DFT results

We ran DD-RSH-CAM on molybdenum-site rhenium in 2H-MoSe2 [P63/mmc] and found that its Re–Se nearest-neighbour bond length for charge -1 is 2.44 Å and its displacement of Re from the lattice site in charge state -1 is 0.28 Å.